Computed values

SnIr2Ge (P-6m2), 1/1 superlattice; SOGGA; calculated energy gap: 0.00 eV